formula, symmetry, system, theory, result
orthorhombic Cu2GeSe3, -, -, DFT-r2SCAN, modulus of rigidity (G) 29 GPa; E-modulus 76 GPa
InGa2Te3, C2/m, (20-1) facet, DFT (LDA), surface energy γ 0.09 J m-2
KAgGeF6, P312, -, r2SCAN+rVV10, magnetic moment 0.00 μB per atom
Dy2MgReO6, P2_1/c, temperature: 300, Boltzmann equation in r2SCAN+U, "lattice thermal conductivity anisotropy κ_max/κ_min at 300 K (r2SCAN+U, BTE) 1.14; mean fractional phonon linewidth ⟨Γ/ω⟩ at T = 300 K from r²SCAN+U 2.2 %; fraction of the lattice thermal conductivity from wave-like tunneling at 300 K in r2SCAN with a Hubbard U correction 7.19 %"
Sc2RuAu, Fm-3m, -, DFT-r2SCAN, magnetic moment 0.00 μB per atom
V4SiN3, P6_3/mmc, -, DFT-PBEsol, formation energy -1.03 eV per atom
LiCa3Ni, P2_1/m, "(102) facet, ISPIN = 1", DFT-r2SCAN, surface energy γ 0.50 J m-2
ScCu3Al2, P-3m1, (10-13) surface, DFT-r2SCAN, surface energy γ 1.34 J m-2